Calculations on Mo(CO)6 adsorbed on a full inhibitor layer of pivalic acid (bound by tBuCOOH + OH* → C5H9O2* + H2O; 3.6 per nm²) on amorphous Al2O3 with 7.2 OH per nm² (1.11 nm² cell) with transition-state theory on optB88-vdW//r2SCAN+rVV10 (remark: not checked against measurements; one patch of a glass that a learned potential made; the slab has a lower form; with estimated vibrations) yield a log10 of the rate constant of molecular desorption in s⁻¹ (150 °C) of 11.8 and a log10 of the rate constant of molecular desorption in s⁻¹ (250 °C) of 12.7.
With transition-state theory on optB88-vdW//r2SCAN+rVV10, we obtain for methoxo(methyl)bis(methylcyclopentadienyl)hafnium adsorbed on a full inhibitor layer of pyridine (bound by pyridine → C5H4N* + ½ H2; 4.7 per nm²) on W (110), bare (1.48 nm² cell) (remark: not checked against measurements; with estimated vibrations) a log10 of the rate constant of molecular desorption in s⁻¹ (150 °C) of 9.6, a log10 of the rate constant of molecular desorption in s⁻¹ (250 °C) of 11.4 and a log10 of the rate constant of molecular desorption in s⁻¹ (350 °C) of 12.5.
Calculations on (cyclopentadienyl)tris(dimethylamido)hafnium adsorbed on a full inhibitor layer of butylphosphonic acid (bound by BuPO3H2 + OH* → PC4H10O3* + H2O; 3.4 per nm²) on amorphous SiO2 with 4.1 OH per nm² (1.45 nm² cell) with transition-state theory on rev-vdW-DF2//r2SCAN+rVV10 (remark: not checked against measurements; one patch of a glass that a learned potential made; the slab has a lower form; with estimated vibrations) yield a log10 of the rate constant of molecular desorption in s⁻¹ (150 °C) of 12.9.
With transition-state theory on optB88-vdW//r2SCAN+rVV10, we obtain for MoO2Cl2 adsorbed on a full inhibitor layer of trichloro(propyl)silane (bound by Si(nPr)Cl3 + H* → SiC3H7Cl2* + HCl; 2.6 per nm²) on a-Si3N4 with 4.3 NH2/nm² and 4.3 NH/nm² (1.16 nm² cell) (remark: not checked against measurements; one patch of a glass that a learned potential made; the slab has a lower form; with estimated vibrations) a log10 of the rate constant of molecular desorption in s⁻¹ (250 °C) of 11.3, a log10 of the rate constant of molecular desorption in s⁻¹ (400 °C) of 12.5 and a log10 of the rate constant of molecular desorption in s⁻¹ (550 °C) of 13.2.